formula; space group; case; method; result; expt.
MgVN2; R-3m, #166; -; DFT-PBEsol; volume per atom 9.0 Å³/atom; -
chalcopyrite ZnSiAs2(110); -; -; DFT-r2SCAN; surface energy per unit area 0.77 J/m²; -
CrKr2F10; R-3m, #166; -; r2SCAN with spin-orbit coupling; "VBM spin splitting (r2SCAN) 0.000 meV; r2SCAN k-linear spin-splitting coefficient at the VBM 0.00 eV Å; relative weight of the Rashba component in the r2SCAN valence-band-edge spin texture 0.00 %; conduction-band-edge spin splitting calculated with r²SCAN 0.000 meV; r²SCAN linear spin-splitting constant α_CBM 0.00 eV Å"; -
Ca2OBr2; P21/c, #14; -; DFT-r2SCAN; compression modulus 41 GPa; -
WC-type RuB(30-31); -; -; DFT-r2SCAN; surface energy per unit area 3.11 J/m²; -
PbTe2; I4/mcm, #140; -; r2SCAN+rVV10; volume per atom 33.0 Å³/atom; -
Sr(N3)F(11-23); P-6m2, #187; -; DFT-r2SCAN; surface energy per unit area 0.42 J/m²; -
ZrTi2Nb2In; P4mm, #99; -; DFT-r2SCAN; magnetic moment per atom 0.00 μB per atom; -
MnB4; P21/c, #14; -; DFT (LDA); formation energy per atom -0.33 eV per atom; -
PaNb3O6; R-3, #148; -; DFT-r2SCAN; "mass density 6.70 g cm⁻³; ΔE vs. competing phases 42 meV/atom; cohesive energy 7.12 eV per atom"; -
HfO2; R-3; -; HSE06+D3; "calculated minimum direct band gap 6.21 eV; mass density 9.59 g cm⁻³; ΔE vs. competing phases 156 meV/atom"; HfO2 (phase not stated): smallest direct gap 5.9 eV, density 10 g/cm³
Hg2TeF5; Fmm2, #42; -; r2SCAN, from the optical spectrum; Drude plasma frequency 3.60 eV; -
Li2FeRhO4; P2/m, #10; -; r2SCAN+U; compression modulus 131 GPa; -
HfBeGe; P63/mmc, #194; -; r2SCAN+rVV10; volume per atom 14.5 Å³/atom; -
PbCu9Cd3Sb3S13; R3; -; DFT-HSE06; volume per atom 21.1 Å³/atom; -
MgZn2O3; Immm, #71; -; TASK; calculated TASK lowest direct band gap minus fundamental band gap 0.69 eV; -
Sn4Ge3Si; P-43m, #215; -; DFT-r2SCAN; magnetic moment per atom 0.00 μB per atom; -
Cs2Rb6AuIn11; R-3c, #167; -; DFT-r2SCAN; compression modulus 13 GPa; -
FeNi8; I4/mmm, #139; -; DFT-r2SCAN; magnetic moment per atom 0.96 μB per atom; -
Ru4AlSi3; Im-3m; -; DFT-r2SCAN; compression modulus 271 GPa; -
CsSiBS4; I-4, #82; -; DFT-r2SCAN; "mass density 2.69 g cm⁻³; ΔE vs. competing phases -4 meV/atom; cohesive energy 4.30 eV per atom"; -
La4Mg2N4S; P-3m1, #164; -; r2SCAN+rVV10; compression modulus 116 GPa; -
Nb3CuB3; Cmcm; spin-orbit: if heavy; DFT-r2SCAN; r2SCAN square-wire resistivity ρ (w = 8 nm, T = 300 K, any SOC correction included) 31.2 μΩ cm; -
Hf2ON2(111); P1, #1; -; r2SCAN+rVV10; surface energy per unit area 1.75 J/m²; -
RbAu3Ga4S8; Pbam; -; r2SCANh; formation energy per atom -0.70 eV per atom; -
FeNiSi4; I41/amd, #141; -; DFT-r2SCAN; "slope of wavenumber versus pressure for the highest mode at the Brillouin zone centre 4.39 cm⁻¹ per GPa; Grüneisen parameter γ of the highest Γ-point mode 2.02; Raman pressure coefficient ∂ω/∂p (highest-frequency Raman line) 4.43 cm⁻¹ per GPa; lowest Grüneisen coefficient of Brillouin-zone-centre vibrations with frequencies exceeding 50 cm⁻¹ 1.20; bulk modulus B under hydrostatic conditions 186 GPa; maximum phonon frequency ω_max at the Gamma point (no NAC) 406 1/cm"; -
CaAuGa; Pnma; (101) surface; DFT-r2SCAN; electron work function 2.96 eV; -
K2MgSb; P4/nmm, #129; -; DFT-PBEsol; volume per atom 40.1 Å³/atom; -
MoC; I41md, #109; temperature: 300; Boltzmann equation in r2SCAN; "mean ratio of phonon line width to phonon frequency at 300 K (DFT-BTE, r2SCAN) 0.10 %; off-diagonal share of the lattice thermal conductivity at 300 K from r2SCAN Boltzmann transport 0.00 %"; -
wurtzite BeTe; -; carriers: electrons; PBEsol, with HSE06's band energies; "percentage of n-type resistivity due to acoustic-phonon scattering, rounded to the nearest 5% 40 %; n-type density-of-states effective mass from HSE06 bands 1.36 m_0"; -
ZrPt3; P63/mmc, #194; -; r2SCAN+rVV10; magnetic moment per atom 0.00 μB per atom; -
CaEuB12O8N8; C2; temperature: 300; Boltzmann equation in r2SCAN; "mode-averaged phonon linewidth normalized by frequency at 300 K with the r2SCAN meta-GGA 1.6 %; off-diagonal share of the lattice thermal conductivity at 300 K from r2SCAN Boltzmann transport 6.81 %"; -